Formula, Space group, Theory, Remark, Formation energy [eV/atom], measured
FeB-type HfSi, Pnma, LDA, doubtful: it includes the strain energy of another functional's geometry, -0.9, formation enthalpy -142.26 kJ/mol
Al3Ga3As2P4, Cm, PET-MAD-S 1.6 (machine-learned potential), -, -0.6, -
zinc-blende gallium arsenide, F-43m, PBE, -, -0.3, formation enthalpy -71 kJ/mol (298 K)
RuIr3O8, C2/m, MACE-MPA-0 (machine-learned potential), -, -1.0, -